Crystal, Symmetry, Theory, Bulk modulus B [GPa]
Mg8Ga2SnPb, "I4/mmm, #139", DFT-PBEsol, 43
AgCd2AlTe4, I-42m, DFT (r2SCAN), 44
Ru2Ni3Pt5Pd2, "Imm2, #44", DFT-PBEsol, 262
Ta4Ti3VFe4, "P2/m, #10", DFT-PBEsol, 209
BaSrSnGeN4, I-4, DFT-PBEsol, 98
FePd4, "I4/m, #87", MEAM (force field), 177
Nb3CN2, "P-62m, #189", PET-OMAD-S (machine-learned potential), 288
TiNb2Mo6, "P-1, #2", SevenNet-l3i5 (machine-learned potential), 218
InSbSnS, "R3m, #160", DFT-PBEsol, 35
Ca3SeC3, "P-6m2, #187", DFT-PBEsol, 63
CaMg5As4, "P-3m1, #164", PET-OMAD-S (machine-learned potential), 52
Rb2WClI3Br2, "Cm, #8", PET-MAD-S 1.6 (machine-learned potential), 12
Pt7Cu2, P-31m, DFT-PBEsol, 262
YLuBiSbO8, C2, SevenNet-0 (machine-learned potential), 130
La2Y3ScTe6, "C2/m, #12", PET-MAD-S 1.6 (machine-learned potential), 60
LaCuAl3, "Fmm2, #42", DFT (r2SCAN), 86